Calculated properties

| compound | symmetry | case | method | remark | energy relative to the ferromagnetic start [meV per Mn atom] |
|---|---|---|---|---|---|
| monoclinic MnGeSe$_{4}$ | No. 10 | NSP calculation | r²SCAN+rVV10 | doubtful: it includes the strain energy of another functional's geometry | 1694 |
| LaMnAl6 | P4/mmm | no spin | hybrid DFT (HSE06) | doubtful: it includes the strain energy of another functional's geometry | 1805 |
| Nb2MnSe4 | C2/m | no spin | DFT-PBEsol | doubtful | 538.3 |
| orthorhombic Mn$_{2}$Pd$_{4}$SiGe | No. 38 | collinear AFM, moments changing sign from one (110) plane to the next | DFT (r2SCAN) | doubtful: it includes the strain energy of another functional's geometry | 60.69 |